First-principles data

Crystal, Space group, Case, Theory, Remark, Result, lab value
Ba2SrIn2As3P, Cm, -, hybrid DFT (HSE06), -, calculated energy gap 0.79 eV, -
SrCo3B2, P6/mmm, "neutral Co vacancy, 36-atom cell, from the pure elements", r2SCAN+rVV10, -, ΔEf 2.09 eV, -
VW, Fd-3m, "neutral C interstitial defect, 32-atom cell", DFT-PBEsol, -, density of states N(E) averaged over approximately EF ± 0.4 eV 0.824 states/eV per atom, -
Cs2MgFeC6N6, Fm-3m, "neutral Xe interstitial defect, 32-atom cell, from the pure elements", DFT-PBEsol, -, ΔEf 2.65 eV, -
BaNi2Si, P63/mmc, -, hybrid DFT (HSE06), -, calculated energy gap 0.00 eV, -
ZrNbCGe, P-3m1, -, DFT-PBEsol, -, bulk modulus B0 180 GPa, -
Zr5CN4, Immm, -, DFT-PBEsol, -, formation energy -1.76 eV/atom, -
zinc telluride, Pmmn, -, HSEsol, -, calculated energy gap 1.98 eV, "ZnTe (phase not stated): band gap 2.26 eV (300 K, direct; zincblende and wurtzite not distinguished)"
UIrSi3, I4mm, "(100) surface plane, 8.2 Å film", DFT (LDA), -, surface energy per unit area 1.71 J/m2, -
Ca2AgAuAs2, -, "film with its surfaces parallel to the (11-20) planes, about 9 Å thick, with Cu for the outermost Ag", hybrid DFT (HSE06), -, ionization potential (IP) 4.38 eV, -
In8MgSe7, Cm, close pair, r2SCAN+rVV10, -, minimum distance between the two magnesium atoms 4.593 Å, -
Ti2Mo3, C2/m, "(100) surface plane, 12.7 Å film", r2SCAN+rVV10, doubtful: it includes the strain energy of another functional's geometry, surface energy per unit area 2.70 J/m2, -
RhAg8, I4/mmm, "(001) surface plane, 4.1 Å film", PET-OMAD-S (machine-learned potential), -, surface energy per unit area 1.28 J/m2, -
YPd2Sb, -, "film with its surfaces parallel to the (11-20) planes, about 11 Å thick (on the ordered crystal's own axes)", DFT (r2SCAN), -, work function 4.07 eV, -
dipotassium ditelluride, P63/mmc, "(11-20) surface plane, 13.9 Å film", DFT (LDA), -, electron affinity (EA) 3.35 eV, -
TiW2NbSe8, P-6m2, -, r2SCAN+rVV10, -, formation energy -0.83 eV/atom, -
BaIr4In6, -, "film with its surfaces parallel to the (001) planes, about 10 Å thick (on the ordered crystal's own axes), with Ga for the outermost In", hybrid DFT (HSE06), -, calculated energy gap 0.00 eV, -
Sc4C3, I-43d, "Ti-for-Sc substitution, 1 in 32", hybrid DFT (HSE06), -, calculated max. energy gap near EF 0.938 eV; calculated energy gap between occupied and unoccupied states 0.000 eV, -
Pt10CuAg, Cm, -, PET-MAD-S 1.6 (machine-learned potential), doubtful, Γ-point frequency of the computational cell's topmost phonon branch 215.4 cm-1; mixing energy relative to Pt5Cu and Pt5Ag in the Amm2 structure 3.350 meV per atom, -
ZrTaC2, R-3m, "Ti-for-Zr substitution, 1 in 8", PET-OMat-S (machine-learned potential), -, substitution energy 0.32 eV, -
Mg5PtZn4, P4/mmm, "neutral Pt-on-Zn antisite (8-fold site), 40-atom cell", r2SCAN+SOC, -, density of states N(E) averaged over approximately EF ± 0.4 eV 0.292 states/eV per atom, -
SrCoO6At, P312, "neutral O self-interstitial, 27-atom cell", DD-RSH-CAM, -, calculated energy gap between occupied and unoccupied states 3.146 eV; total spin magnetic moment of the cell 2 Bohr magnetons, -
InGa3Se4, Pmm2, "P substituting for Se (site 2 of 4), 1 in 16", HSE06+D3(BJ), doubtful: it includes the strain energy of another functional's geometry, substitution energy 1.99 eV, -
TiMoVO6, P42nm, -, DFT (r2SCAN), -, length of lattice vector a 4.684 Å; cell parameter along the c axis 8.483 Å; ρ_calc 5.188 g/cm3; nearest-neighbor distance averaged over all atoms 1.917 Å; min. internuclear distance 1.860 Å, -
Mn2CoO6, -, 2D form, DFT-PBEsol, doubtful, ionization potential (IP) 7.48 eV, -
Fe8Sn, I4/mmm, "(001) surface plane, 5.3 Å film", DFT (LDA), -, net spin moment 2.13 Bohr magnetons per atom, -
MnTiVS4, Cm, -, hybrid DFT (HSE06), -, density of states N(E) averaged over approximately EF ± 0.2 eV 0.116 states/eV per atom; spin polarization ratio near the Fermi energy 28.93 %; maximum spin magnetic moment on a single atom 1.998 Bohr magnetons, -
CsAuZnTe2, Cmme, -, PET-OMat-S (machine-learned potential), -, formation energy -0.62 eV/atom, -
Ca2Mg3La, P4/mmm, -, DFT (r2SCAN), -, average volume per atom 31.5 Å³/atom, -
ordered Sc0.375In0.375Al0.25N, P3m1, "Co-for-Al substitution (site 2 of 2), 1 in 4", DFT (r2SCAN), -, "length of lattice vector a 6.875 Å; cell parameter along the c axis 5.370 Å; doped-site bond distance d_avg, averaged over the 4 nearest neighbours 1.956 Å; per-atom volume change ΔV/V0 0.364 %", -
ordered Mg0.5Cd0.25Hg0.25Te, I-4, "neutral Te self-interstitial, 32-atom cell", DFT-PBEsol, -, calculated max. energy gap near EF 0.741 eV; calculated energy gap between occupied and unoccupied states 0.741 eV, -
La2NiSb, Pnma, "(010) surface, 6.7 Å film", DFT-PBEsol, -, density of states N(E) averaged over approximately EF ± 0.2 eV 0.918 states/eV per atom, -